Computed values

InAs [F$\bar{4}$3m, No. 216], vacancy-type Frank partial dislocation, Burgers vector b = 1/3⟨111⟩, dislocation line ∥ ⟨110⟩, stacking fault plane (111), most stable core found, periodic dipole array, core–core distance 16 Å
functional: r2SCAN
remark: not checked against measurements; the cell has little or no gap, so it may not be converged
shortest In-As bond (at the In core): 2.59 Å
longest In-As bond (at the In core): 2.76 Å
shortest In-In bond (at the In core): 2.79 Å
longest In-In bond (at the In core): 2.83 Å